amorphous HfO₂ film surface with an areal OH density of 6.7/nm², bis(ethylcyclopentadienyl)ruthenium adsorbed on a full inhibitor layer of acetic acid (bound by AcOH + OH* → C2H3O2* + H2O; 6.7 per nm²), less one molecule per cell,, 1.19 nm² cell, gas at 10 Pa by transition-state theory on optB88-vdW//r2SCAN+rVV10 (remark: not checked against measurements; one patch of a glass that a learned potential made; with estimated vibrations) → base-10 logarithm of the equilibrium fractional coverage of the intact adsorbate at 250 °C, without reactions -6.9
bare W(110), (cyclopentadienyl)tris(dimethylamido)hafnium adsorbed on a full inhibitor layer of trimethoxy(propyl)silane (bound by Si(nPr)(OMe)3 → SiC5H13O2* + CH2O* + ½ H2; 2.0 per nm²), 1.48 nm² cell, gas at 10 Pa by transition-state theory on r2SCAN+rVV10 (remark: not checked against measurements; with estimated vibrations) → base-10 logarithm of the equilibrium fractional coverage of the intact adsorbate at 250 °C, without reactions -7.3
amorphous Al₂O₃ film surface with an areal OH density of 7.2/nm², MoO2Cl2 adsorbed on a full inhibitor layer of isopropanol (bound by iPrOH + OH* → C3H7O* + H2O; 3.6 per nm²), 1.11 nm² cell, gas at 10 Pa by transition-state theory on r2SCAN+rVV10 (remark: not checked against measurements; one patch of a glass that a learned potential made; the slab has a lower form; with estimated vibrations) → base-10 logarithm of the equilibrium fractional coverage of the intact adsorbate at 400 °C, without reactions -10.1
bare (100) face of TiN, MoO2Cl2 adsorbed on a full inhibitor layer of butanal (bound by butanal → C4H7O* + ½ H2; 5.6 per nm²), less one molecule per cell,, 1.78 nm² cell, gas at 10 Pa by transition-state theory on optB88-vdW//r2SCAN+rVV10 (remark: not checked against measurements; with estimated vibrations) → base-10 logarithm of the equilibrium fractional coverage of the intact adsorbate at 400 °C, without reactions -1.6
amorphous SiO2 with 4.1 OH per nm², tetraisopropoxohafnium adsorbed on a full inhibitor layer of bis(dimethylamino)dimethylsilane (bound by SiMe2(NMe2)2 + H* → SiC4H12N* + C2H7N; 2.1 per nm²), less one molecule per cell,, 1.45 nm² cell, gas at 10 Pa by transition-state theory on r2SCAN+rVV10 (remark: not checked against measurements; crowded by its periodic images; one patch of a glass that a learned potential made; the reference layer relaxed to a lower form; the slab has a lower form; with estimated vibrations) → base-10 logarithm of the equilibrium fractional coverage of the intact adsorbate at 250 °C, without reactions -6.0
amorphous Si3N4 with 4.3 NH2 and 4.3 NH per nm², (tert-butyl)(dimethylamino)dimethylsilane adsorbed, 1.16 nm² cell, gas at 10 Pa by transition-state theory on HSE06-D3(BJ)//r2SCAN+rVV10 (remark: not checked against measurements; one patch of a glass that a learned potential made; the slab has a lower form) → base-10 logarithm of the equilibrium fractional coverage of the intact adsorbate at 250 °C, without reactions -7.8
bare ruthenium(0001), RuO4 adsorbed on a full inhibitor layer of acetylacetone (enol) (bound by Hacac → C5H7O2* + ½ H2; 2.5 per nm²), 1.57 nm² cell, gas at 10 Pa by transition-state theory on optB88-vdW//r2SCAN+rVV10 (remark: not checked against measurements; its electronic state is in doubt; with estimated vibrations) → base-10 logarithm of the equilibrium fractional coverage of the intact adsorbate at 250 °C, without reactions 0.0
OH-covered Cu₂O(100) (5.6 bridging OH per nm²), a model for native Cu oxide, butylphosphonic acid adsorbed, 1.43 nm² cell, gas at 10 Pa by transition-state theory on optB88-vdW//r2SCAN+rVV10 (remark: not checked against measurements) → base-10 logarithm of the equilibrium fractional coverage of the intact adsorbate at 250 °C, without reactions -1.8
bare copper(111), thiophene adsorbed, 0.88 nm² cell, gas at 10 Pa by transition-state theory on rev-vdW-DF2//r2SCAN+rVV10 (remark: this method missed its lab check on desorption) → base-10 logarithm of the equilibrium fractional coverage of the intact adsorbate at 250 °C, without reactions -6.7